Relaxed structures from a DFT study of Li on Mg's site next to a vacancy of Mg in MgO (Fm-3m)

They can include metastable forms, forms that only their symmetry keeps from distorting, and reference structures, such as a clean host or a free molecule. Many lattices were held, and may come from another functional. Learned potentials proposed many of the starting structures, and made any amorphous part.

A supercell with the defect (1 Li, 78 Mg and 80 O atoms, charge -1, net moment 2 μB), relaxed in HSE06:
159
Lattice="4.2038 8.4076 -8.4076 8.4076 8.4076 4.2038 8.4076 -8.4076 4.2038" pbc="T T T"
Mg 4.199 8.35 -8.344
O 6.44 6.297 -6.304
Mg 6.239 8.345 -6.304
Mg 8.402 10.501 -6.3
Mg 6.243 6.304 -4.268
O 8.405 2.101 -4.205
Mg 10.522 2.105 -4.208
O 6.302 4.204 -4.205
Mg 8.408 4.216 -4.204
O 10.512 4.208 -4.206
Mg 4.172 4.258 -4.19
O 8.427 6.306 -4.194
Mg 10.51 6.307 -4.204
O 12.611 6.305 -4.2
O 6.3 8.404 -4.207
Mg 8.4 8.404 -4.213
O 10.519 8.406 -4.206
O 8.409 10.511 -4.199
Mg 10.51 10.542 -4.18
O 12.61 10.525 -4.178
O 10.513 12.617 -4.249
Mg 12.579 12.666 -4.217
O 4.187 6.292 -4.091
Mg 6.292 0.006 -2.102
O 8.429 -0.033 -2.106
Mg 10.579 0.048 -2.103
O 12.602 0.14 -2.102
O 2.105 2.097 -2.099
Mg 4.194 2.107 -2.099
O 6.308 2.095 -2.108
Mg 8.411 2.107 -2.107
O 10.492 2.129 -2.105
Mg 12.624 2.129 -2.101
O 14.727 2.118 -2.1
O 4.207 4.189 -2.078
Mg 6.299 4.214 -2.108
O 8.402 4.205 -2.104
Mg 10.505 4.209 -2.103
O 12.612 4.215 -2.101
Mg 14.725 4.201 -2.096
O 6.308 6.307 -2.093
Mg 8.392 6.309 -2.114
O 10.509 6.304 -2.1
Mg 12.609 6.298 -2.101
O 14.72 6.307 -2.096
O 8.402 8.409 -2.105
Mg 10.491 8.396 -2.105
O 12.618 8.378 -2.099
Mg 14.721 8.401 -2.098
O 16.81 8.414 -2.097
Mg 12.578 10.397 -2.101
Mg 8.426 10.531 -2.106
O 10.524 10.462 -2.102
O 14.682 10.529 -2.099
Li 10.443 12.543 -2.105
O 12.661 12.595 -2.101
Mg 14.756 12.679 -2.101
Mg 12.607 -0.058 -0.065
O 10.514 -4.199 0.046
Mg 6.296 -2.104 0.003
O 8.423 -2.101 -0.027
Mg 10.563 -2.13 0.012
O 2.095 -0.006 0.003
Mg 4.19 -0.008 0.012
O 6.315 -0.003 -0.008
Mg 8.425 -0.007 -0.009
O 10.51 0 -0.001
Mg 2.092 2.09 0.011
O 4.205 2.095 0.001
Mg 6.305 2.098 -0.001
O 8.409 2.095 -0.011
Mg 10.519 2.104 0.001
O 12.607 2.122 0.013
Mg 14.707 2.095 -0.007
Mg 4.202 4.197 0.005
O 6.306 4.2 -0.004
Mg 8.406 4.202 -0.007
O 10.507 4.207 -0.003
Mg 12.608 4.203 0.005
O 14.71 4.211 -0.001
Mg 16.848 4.202 0.023
Mg 6.305 6.31 -0.005
O 8.407 6.308 -0.01
Mg 10.506 6.307 -0.001
O 12.609 6.305 0
Mg 14.701 6.3 -0.005
O 16.828 6.307 0.022
Mg 18.969 6.279 -0.014
Mg 8.408 8.418 -0.007
O 10.512 8.406 -0.001
Mg 12.601 8.398 0.011
O 14.712 8.408 0.001
Mg 16.832 8.403 0.006
O 18.917 8.408 -0.001
Mg 10.51 10.543 -0.023
O 12.611 10.523 -0.024
Mg 14.706 10.526 -0.007
Mg 6.317 -4.207 2.095
O 8.405 -4.199 2.1
Mg 10.508 -4.207 2.109
Mg 4.227 -2.089 2.104
O 6.322 -2.099 2.096
Mg 8.416 -2.105 2.097
O 10.495 -2.095 2.127
Mg 12.612 -2.096 2.126
O 4.222 0.012 2.102
Mg 6.309 0.011 2.103
O 8.412 0.003 2.101
Mg 10.519 0.001 2.099
O 12.606 0.009 2.115
Mg 14.705 -0.003 2.089
O 6.313 2.099 2.098
Mg 8.406 2.108 2.099
O 10.502 2.104 2.107
Mg 12.607 2.093 2.095
O 14.709 2.098 2.101
Mg 6.305 4.202 2.096
O 8.41 4.191 2.076
Mg 10.503 4.213 2.108
O 12.605 4.203 2.106
Mg 14.699 4.187 2.1
O 16.766 4.218 2.1
O 6.292 6.313 2.077
Mg 8.41 6.312 2.076
O 10.513 6.306 2.091
Mg 12.591 6.306 2.115
O 14.684 6.313 2.097
Mg 16.704 6.269 2.099
O 18.895 6.37 2.101
O 8.406 8.416 2.088
Mg 10.495 8.405 2.109
O 12.607 8.415 2.099
O 8.39 6.292 4.091
O 8.407 -6.286 4.191
Mg 8.41 -4.204 4.199
O 10.509 -4.201 4.209
Mg 10.509 -2.102 4.208
O 12.606 -2.098 4.211
Mg 8.406 -0.01 4.194
O 10.504 0.008 4.215
Mg 12.612 0.009 4.205
O 14.71 0.007 4.202
Mg 10.501 2.12 4.21
O 12.605 2.107 4.21
Mg 14.718 2.106 4.199
O 16.818 2.107 4.197
O 10.503 4.206 4.207
Mg 12.609 4.214 4.204
O 14.713 4.207 4.203
Mg 16.851 4.205 4.177
O 12.625 6.307 4.194
Mg 10.445 6.303 4.27
O 12.612 -4.2 6.304
Mg 12.621 -2.105 6.308
Mg 14.726 0.001 6.308
Mg 12.617 2.108 6.307
O 14.715 2.1 6.303
Mg 16.822 2.097 6.309
O 12.636 4.19 6.307
